Computed values

Pnnm NiSb2(010) on Cmc21 Bi2GeO5(100) by r2SCAN+rVV10 → shortest distance across 2.10 Å, interface dipole -0.0679 eV
Ta4Mo3Fe (Pmmm), partner: Zn(0001), face: (0 0 1) by a learned potential, on a structure that it relaxed and DFT didn't → work of adhesion to Zn(0001) by a learned potential, on a structure that it relaxed and DFT didn't 2.98 J/m², wetting ratio with Zn(0001) by a learned potential, on a structure that it relaxed and DFT didn't 2.479
amorphous NbTaO5 on 4H-SiC by dielectric-dependent PBE0 (remark: a learned potential made the glass) → calculated insulator gap 5.09 eV
cubic CaS(100) covered by trigonal SrMg₂Bi₂(0001) by r2SCAN+rVV10 → work of separation 0.762 J/m², shortest distance across 2.56 Å, interface dipole 0.806 eV